With HSE06@PBE, we obtain for Ga2S3 (Imm2, #44) (under 4 GPa pressure) a calculated band gap of 2.72 eV. Measurements on Ga2S3 (Cc) at ambient pressure find a band gap of 3.2 eV.

With HSE06@PBE, we obtain for WMoSe2Te2 (P3m1) (+0.75% biaxial strain in the (0001) plane) a calculated band gap of 0.91 eV.

Calculations on TiTaC2 (R-3m, #166) (lattice parameters set to ScTaC2 values) with DFT (r2SCAN) yield a calculated band gap of 0.00 eV.

With DFT (PBE), we obtain for La2Au4CdGe (R-3m) a calculated band gap of 0.00 eV.

With GW (G0W0 from PBE), we obtain for Al2B3N5 (Cm, #8) (biaxially strained by -4.5% in the (001) plane) a calculated band gap of 3.65 eV.

With hybrid DFT (HSE06), we obtain for defect chalcopyrite CdGa2Te4 (biaxially strained by +3.6% in the (001) plane) a calculated band gap of 1.92 eV.

With LAK, we obtain for Y3Ru (Pnma) (-3% biaxial strain in the (001) plane) a calculated band gap of 0.00 eV.

With GW (G0W0 from PBE), we obtain for MgB2ZrO6 (R-3) a calculated band gap of 6.73 eV.